Q: What does r2SCAN meta-GGA give for BaLa2O2 in I4/mmm (on the lattice of BaY2O2)?
A: The c-axis resistivity–mean free path product is 43.35 10⁻¹⁶ Ω m².

Q: What does r2SCAN meta-GGA give for NiSnSb in R-3m?
A: The c-axis resistivity–mean free path product is 10.52 10⁻¹⁶ Ω m².

Task: estimate the DFT (PBEsol) result for BaAlAu2Zn in I-4m2 (on the lattice of BaMgAu2Zn).
Answer: c-axis resistivity–mean free path product 23.37 10⁻¹⁶ Ω m²

Task: estimate the r2SCAN meta-GGA result for SrPd2Si2 in I4/mmm.
Answer: c-axis resistivity–mean free path product 11.84 10⁻¹⁶ Ω m²

Task: estimate the r2SCAN meta-GGA result for Ti2Ru3 in I4/mmm.
Answer: c-axis resistivity–mean free path product 18.50 10⁻¹⁶ Ω m²

Q: What does r2SCAN meta-GGA give for CaMg3La2 in P4/mmm (on the lattice of SrMg3La2)?
A: The c-axis resistivity–mean free path product is 26.90 10⁻¹⁶ Ω m².

Task: estimate the DFT (PBEsol) result for LaY2NO2 in P-3m1.
Answer: c-axis resistivity–mean free path product 21.38 10⁻¹⁶ Ω m², VRH Poisson's ratio 0.231, longitudinal wave velocity of the polycrystalline aggregate 6.535 km/s, shear sound speed (polycrystalline) 3.866 km/s and Debye temperature from elastic wave velocities 520.7 K

Task: estimate the DFT (PBEsol) result for Ti2W2GeSi in P4mm.
Answer: c-axis resistivity–mean free path product 18.27 10⁻¹⁶ Ω m²

Task: estimate the r2SCAN meta-GGA result for AgCu2 in I4/mmm.
Answer: c-axis resistivity–mean free path product 8.170 10⁻¹⁶ Ω m²

Task: estimate the r2SCAN meta-GGA result for WPd4 in I4/m (on the lattice of WNi4).
Answer: c-axis resistivity–mean free path product 8.587 10⁻¹⁶ Ω m²

Task: estimate the DFT (PBEsol) result for YAu2Zn3 in P6/mmm (on the lattice of YNi2Zn3).
Answer: c-axis resistivity–mean free path product 9.271 10⁻¹⁶ Ω m²

Q: What does r2SCAN meta-GGA give for Pt3Ge2 in P-3m1 (remark: doubtful: the cells may differ in a second way, such as a distortion that only some of them made, so their differences needn't come from the stated change)?
A: The c-axis resistivity–mean free path product is 13.02 10⁻¹⁶ Ω m².

Q: What does r2SCAN meta-GGA give for YRh2B2C in I4/mmm?
A: The c-axis resistivity–mean free path product is 15.20 10⁻¹⁶ Ω m².

Q: What does DFT (PBEsol) give for Au2PdSn in R3m?
A: The c-axis resistivity–mean free path product is 10.28 10⁻¹⁶ Ω m².

Task: estimate the r2SCAN meta-GGA result for TaAl5 in P4/mmm.
Answer: c-axis resistivity–mean free path product 9.177 10⁻¹⁶ Ω m²

Q: What does r2SCAN meta-GGA give for KNi2Se2 in I4/mmm (at 4 GPa)?
A: The c-axis resistivity–mean free path product is 28.67 10⁻¹⁶ Ω m².